DFT results

| Formula | Space group | Case | Theory | Remark | Result |
|---|---|---|---|---|---|
| Ca2 Ga1 Pd3 | No. 166 | - | r2SCAN | - | density of states within about 0.4 eV of the Fermi level 0.376 states/eV per atom |
| Al2 Co1 Ru1 | No. 99 | - | r2SCAN | - | lattice constant a 2.913 Å; lattice constant c 17.45 Å |
| ZrIn2Al | I4/mmm | (100) surface, 4.1 Å film | r2SCAN | doubtful | density of states within about 0.2 eV of the Fermi level 0.725 states/eV per atom |
| Al2 Mg2 Se3 Te2 | No. 164 | neutral Al_Mg center, 36 atoms per supercell | r2SCAN+D3(BJ) | doubtful: the moment doesn't fit the electron count, so bands are partly filled on this k-mesh | calculated widest gap near the Fermi level 1.686 eV; calculated gap between filled and empty levels 0.000 eV |